| Crystal | Symmetry | Theory | Remark | ΔH_mix relative to CdAsS2Br (C2/m) and CdSbS2Br (C2/m) [meV per atom] |
|---|---|---|---|---|
| Cd2SbAsS4Br2 | Cm | HSE06 | doubtful: it includes the strain energy of another functional's geometry | 3.132 |